| crystal | symmetry | theory | result | lab value |
|---|---|---|---|---|
| ordered Ba$_{1.5}$Ca$_{0.5}$Si | Ibam | r2SCAN shifted to the HSE06 gap | refractive index at long wavelengths 3.87; electronic permittivity 15.0; refractive index at 589 nm 4.34; birefringence at long wavelengths 0.176; birefringence at 589 nm 0.623; onset of direct absorption at 1 per μm 0.39 eV | - |
| RbPaGeO5 | C2/c | r2SCAN shifted to the HSE06 gap+SOC | refractive index at long wavelengths 1.79; electronic permittivity 3.19; refractive index at 589 nm 1.81; birefringence at long wavelengths 0.053; birefringence at 589 nm 0.056; Abbe number 42 | - |
| Ca₄Ce₃PuN₈ | R3̄m | r2SCAN shifted to the HSE06 gap | refractive index at long wavelengths 2.77; electronic permittivity 7.70; refractive index at 589 nm 3.23; birefringence at long wavelengths 0.356; birefringence at 589 nm 0.582; onset of direct absorption at 1 per μm 1.84 eV | - |
| K$_{3}$AgMn$_{2}$Cl$_{8}$ | P$\bar{3}$m1 | r2SCAN+U+rVV10 shifted to the HSE06 gap | refractive index at long wavelengths 1.67; electronic permittivity 2.79; refractive index at 589 nm 1.70; birefringence at long wavelengths 0.040; birefringence at 589 nm 0.042; Abbe number 36 | - |
| NaYW$_{2}$O$_{8}$ | I$\bar{4}$ | r2SCAN shifted to the HSE06 gap | refractive index at long wavelengths 2.01; electronic permittivity 4.04; refractive index at 589 nm 2.05; birefringence at long wavelengths 0.049; birefringence at 589 nm 0.053; Abbe number 36 | - |
| C9H19NO7 | P1 | r2SCAN+rVV10 shifted to the HSE06 gap | refractive index at long wavelengths 1.57; electronic permittivity 2.46; refractive index at 589 nm 1.58; birefringence at long wavelengths 0.056; birefringence at 589 nm 0.059; Abbe number 71 | - |
| C$_{9}$H$_{17}$NO$_{4}$ | P2$_{1}$ | r2SCAN+rVV10 shifted to the HSE06 gap | refractive index at long wavelengths 1.59; electronic permittivity 2.53; refractive index at 589 nm 1.60; birefringence at long wavelengths 0.007; birefringence at 589 nm 0.007; Abbe number 73 | - |
| InCl$_{5}$ | P2/m | r2SCAN+rVV10 shifted to the HSE06 gap | refractive index at long wavelengths 1.81; electronic permittivity 3.27; refractive index at 589 nm 1.85; birefringence at long wavelengths 0.159; birefringence at 589 nm 0.171; Abbe number 25 | - |
| AcOCl | P4/nmm | r2SCAN shifted to the HSE06 gap | refractive index at long wavelengths 1.92; electronic permittivity 3.69; refractive index at 589 nm 1.95; birefringence at long wavelengths 0.015; birefringence at 589 nm 0.016; Abbe number 49 | - |
| ZnCo3(P2O7)2 | P21/c | r2SCAN+U shifted to the HSE06 gap | refractive index at long wavelengths 1.74; electronic permittivity 3.04; refractive index at 589 nm 1.76; birefringence at long wavelengths 0.006; birefringence at 589 nm 0.006; Abbe number 57 | - |
| CdCl$_{2}$ | R$\bar{3}$m | r2SCAN+rVV10 shifted to the HSE06 gap | refractive index at long wavelengths 1.85; electronic permittivity 3.41; refractive index at 589 nm 1.88; birefringence at long wavelengths 0.040; birefringence at 589 nm 0.043; Abbe number 38 | refractive index 1.85 (at 589 nm, middle principal value) |
| K$_{3}$ScU$_{2}$O$_{9}$ | P$\bar{3}$m1 | r2SCAN shifted to the HSE06 gap | refractive index at long wavelengths 2.04; electronic permittivity 4.15; refractive index at 589 nm 2.10; birefringence at long wavelengths 0.013; birefringence at 589 nm 0.016; Abbe number 22 | - |